GaP grown at 850 °C (anion share 0.2) with Be at a doping level of 10^17.25 cm⁻³ by HSE (33% exact exchange) with charged-cell correction -> acceptor ionisation energy 0.0392 eV